Calculated properties

NbPt [Pmma], (100) surface, 4.6 Å film | DFT-r2SCAN | E_surf 2.18 J/m^2
CKNSe(010) surface [Pbcm], film 6.7 angstroms in thickness | DFT-PBEsol | E_surf 0.16 J/m^2